* monoclinic Nb1 S2 Se2 Sn2 Te2 (Cm): OFR2 (remark: doubtful: it includes the strain energy of another functional's geometry) energy of mixing from NbSn2S4Se2 and NbSn2Te4Se2 in the C2/m structure -1.036 meV/atom